In4PAs2Sb (I-4); DFT (r2SCAN); calculated smallest direct gap 0.168 eV
VTiGe (#25); hybrid DFT (HSE06); density of states within about 0.2 eV of the Fermi level 0.467 states/eV per atom
InAl₂Nb₆C₃ (#8); PET-MAD-S 1.6 (machine-learned potential); shear modulus (Hill average) 98.31 GPa; Young's modulus (Hill average) 247.1 GPa; highest zone-centre vibration of the computed cell 618.4 cm⁻¹; energy of mixing from Nb2InC and Nb2AlC in the R3m structure 5.503 meV/atom; Poisson's ratio (Hill average) 0.257; longitudinal speed of sound in a polycrystal 6.525 km/s
Ti (#191); hybrid DFT (HSE06) (remark: without LO-TO splitting); highest zone-center phonon frequency 251 cm-1
RuK₂O₂F (#164); DFT (LDA) (remark: doubtful: it includes the strain energy of another functional's geometry); formation energy -1.80 eV/atom
HgBa₂O₂Cl₂ (#12), on the lattice of Sr2HgO2Cl2; DFT-PBEsol; lowest optical phonon at the zone centre (negative if imaginary) 74.76 cm⁻¹; mean electronic relative permittivity 3.995; long-wavelength refractive index (mean over directions) 1.999
ordered Cs₀.₅Rb₀.₅BiF₄ (#5); DFT (r2SCAN) (remark: without LO-TO splitting); highest zone-center phonon frequency 429 cm-1
HgKRbP (#186); HISS; volume 31.8 Å³/atom
ZrSi₅C₆ (#146); LAK (remark: doubtful: it includes the strain energy of another functional's geometry); formation energy -0.19 eV/atom
GaIn₅P₆ (#156); DFT-PBEsol; transverse speed of sound in a polycrystal 2.681 km/s; elastic Debye temperature 306.6 K
In₂Rh (#225); DFT (r2SCAN); formation energy -0.40 eV/atom
BaCa3ZnAg (Imm2); HISS; calculated band gap 0.00 eV
InZnScLu (#139); PET-OMAD-S (machine-learned potential); transverse speed of sound in a polycrystal 1.921 km/s; elastic Debye temperature 232.1 K
PbGe₉Si₂ (#156); GFN1-xTB (tight binding); volume 25.1 Å³/atom
PbMgP₂O₈ (#12), on the lattice of MgSnP2O8; HSE06+BSE; binding energy of the lowest direct exciton 0.713 eV
Na2MoO2S2 (C2/c); HSE12s (remark: doubtful); mean electron effective mass 1.52 m_e
CuCrO2 (Cmcm), at 6 GPa; hybrid DFT (HSE06); net magnetic moment 0.00 μB/atom
ordered Hg₀.₂Mg₀.₈S (#119); DFT-PBEsol; elastic constant C13 51.73 GPa; elastic constant C33 66.80 GPa; elastic constant C44 26.45 GPa; Poisson's ratio (Hill average) 0.364; longitudinal speed of sound in a polycrystal 4.966 km/s; transverse speed of sound in a polycrystal 2.299 km/s
GaCs₄Br₅ (#79); DFT (r2SCAN) (remark: doubtful); mean electron effective mass 0.86 m_e
Zr₂HfGeO₈ (#111); hybrid DFT (HSE06); calculated band gap 5.58 eV
AgNaS (#67); hybrid DFT (HSE06); calculated band gap 3.14 eV
LiKS (#187); SevenNet-0 (machine-learned potential) (remark: without LO-TO splitting); highest zone-center phonon frequency 328 cm-1
Lu2Ge2O7 (C2/m); DFT (r2SCAN); mean distance from Lu to its 6 nearest neighbours 2.227 Å
BeNaAs (#187); PBEsol+D3(BJ) (remark: doubtful); mean electron effective mass 0.38 m_e
PdAlO2 (R-3m); r2SCAN+rVV10; resistivity times mean free path, ρλ (along c) 334.2 10⁻¹⁶ Ω m²
ordered Si₀.₂₅Ge₀.₇₅O₂ (#12); LMBJ; calculated band gap 4.42 eV
AuLiCu2 (P4/mmm); hybrid DFT (HSE06); lowest optical phonon at the zone centre (negative if imaginary) 123.9 cm⁻¹
Nb₂SrKO₆ (#123); WC; formation energy -3.01 eV/atom
ZrHfSb (#15); optPBE-vdW; formation energy -0.50 eV/atom
Ca₂LiAsO (#123); DFT (r2SCAN); hole mass (harmonic mean over directions) 0.201 m_e
Zn₃S₂Te (#119); Stillinger-Weber (force field); volume 22.8 Å³/atom
ordered GaTe₀.₇₅Se₀.₂₅ (#156), +2.25% shear strain between [0001] and [11-20]; HSE06+D3; calculated band gap 1.10 eV